Computed values

Formula	Space group	System	Method	Remark	Result
Zr4C3O	Cmmm	neutral point defect V_O, 32-site supercell, all Δμ = 0 relative to the elemental phases	HSE06	doubtful: it includes the strain energy of another functional's geometry	formation energy E_f 5.15 eV
Mg7AlPt4	Imma	two solute atoms far from each other	HSE06	-	DOS near EF (about ±0.4 eV) 0.284 states/eV per atom
RhPt2CuAl8	P422	Zn substituting for Al, 1 in 16	PBEsol	-	lattice parameter along the a axis 5.987 angstrom; unit-cell edge length c 5.202 angstrom; average of the 15 shortest interatomic distances from the doping site 2.989 angstrom; atomic volume change ΔΩ/Ω0 -0.113 %
hexagonal ZrO(10-10)	-	thickness t = 7.6 Å	HSE06	-	calculated electronic band gap 0.00 eV
2H-MoS2	P6_3/mmc	point defect Na_Mo, 1/18 substitution	r2SCAN+D3(BJ)	-	lattice parameter along the a axis 3.199 angstrom; unit-cell edge length c 12.23 angstrom; average of the 6 shortest interatomic distances from the doping site 2.574 angstrom; atomic volume change ΔΩ/Ω0 1.006 %
Ti3B3N(001)	Cmcm	thickness t = 6.0 Å	PET-MAD-S 1.6 (machine-learned potential)	-	specific surface energy 3.52 J m-2
La2NSeF(110)	C2/m	thickness t = 15.1 Å	r2SCAN	-	ionization energy 4.42 eV
L11 AuCu(11-20)	-	thickness t = 12.7 Å	HSE06	-	work function φ 4.56 eV
W3ReS2Se6	Pm	neutral point defect V_Se (site 5 of 6), supercell of 24 atoms	GFN1-xTB (tight binding)	doubtful: it relaxed to a cell whose proportions differ from the given one's by over 8%	DOS near EF (about ±0.4 eV) 0.189 states/eV per atom
Sr7H12Br2	P-6	-	HSE06	-	calculated largest eigenvalue gap in the neighborhood of the Fermi level 4.781 eV; calculated HOMO-LUMO gap 4.781 eV
Co2Ni3Cu2(100)	I4mm	thickness t = 3.7 Å	PBEsol+DMFT	-	long-time d-shell moment in the paramagnet (maximum over sites) 1.484 μ_B; largest equal-time local magnetic moment of any d shell 1.819 μ_B; ratio of the quasiparticle effective mass to the band mass 3.856
Rb2LiAlF6(11-20)	P-3m1	thickness t = 8.8 Å	r2SCAN	-	calculated Eg^dir 6.480 eV
YNiZn3(100)	P2_1/m	thickness t = 12.1 Å	r2SCAN	-	specific surface energy 1.08 J m-2
NbTe3	Cmcm	two-dimensional (2D) nanosheet, 2L	r2SCAN+D3(BJ)	-	work function φ 4.99 eV
Ti3MoNi2	P4/mmm	(110) surface, 8.7 Å film	r2SCAN	-	specific surface energy 2.11 J m-2
ZrMnPt2	I4/mmm	(100) surface, 6.0 Å film	HSE06	-	magnetization M 1.11 Bohr magnetons per atom